Computed values

According to r2SCAN+rVV10, a neutral Cl vacancy (VCl) in Cl2F2Tc (space group Cmmm, No. 65) (cell size N_atoms = 30) has a mean outward NN displacement Δr around the defect of 0.254 Å and a maximum host-atom displacement of 0.495 Å.
According to r2SCAN, a neutral Ti vacancy (VTi) in Co7Ti (space group Fm-3m, No. 225) (cell size N_atoms = 32) (remark: doubtful) has a mean outward NN displacement Δr around the defect of -0.084 Å and a maximum host-atom displacement of 0.084 Å.
According to r2SCAN, a neutral Na vacancy (VNa) (site 2 of 2) in I6KNa2Y (space group R3, No. 146) (cell size N_atoms = 30) has a mean outward NN displacement Δr around the defect of 0.005 Å and a maximum host-atom displacement of 0.057 Å.
According to r2SCAN, a neutral Ir vacancy (VIr) (site 3 of 3) in As3GaIr4La2 (space group P-4m2, No. 115) (cell size N_atoms = 30) has a mean outward NN displacement Δr around the defect of -0.070 Å and a maximum host-atom displacement of 0.132 Å.